Calculated properties

Compound; Space group; Method; Remark; net magnetization [Bohr magnetons per atom]; expt.
NiMgGe2O6; R3, rhombohedral; r²SCAN+U; -; 0.0; -
lithium nickel borate; P-6, hexagonal; r²SCAN+U; the magnetic order is undecided; 0.1; -
ZrRb4Te4; P4_2/nmc, tetragonal; r²SCAN+rVV10; -; 0.0; -
GaZn2AgO4; I-42m, tetragonal; r2SCAN meta-GGA; -; 0.0; -
LaMg3Ir; P21/m; r²SCAN+rVV10; -; 0.0; -
K2P2S6; Immm; r²SCAN+rVV10; -; 0.0; -
Ir2Gd; Fd-3m, cubic; r2SCAN meta-GGA; -; 2.4; saturation moment per atom 2.3 μB (MgCu2 type, 0 K)
La3Zn4Si4; Immm; r²SCAN+rVV10; -; 0.0; -
InNaTe2; I4/mcm, tetragonal; HSE06 hybrid DFT; -; 0.0; -
Sr7Ba24GeO32; R3m, rhombohedral; r2SCAN meta-GGA; -; 0.0; -
Li3MnI6O18; P-1, triclinic; r2SCAN meta-GGA; -; 0.0; -
Os3Cr; P6_3/mmc, hexagonal; r2SCAN meta-GGA; -; 0.0; -
barium orthogermanate; I4/mmm, tetragonal; r²SCAN+U; -; 0.0; -
Be2GeSiP4; I-4, tetragonal; r2SCAN meta-GGA; -; 0.0; -
Zr7SnV16O56; R-3; r2SCAN meta-GGA; -; 0.0; -
Pd2Co3; I4/mmm, tetragonal; r2SCAN meta-GGA; -; 1.3; -